When ordered Mo0.5W0.5N (P-6m2) is calculated with DFT (PBEsol), the near-Fermi-level density of states (DOS, window half-width ≈ 0.2 eV) is 0.530 states/eV per atom and the average electron speed at the Fermi level is 6.427 10⁵ m/s.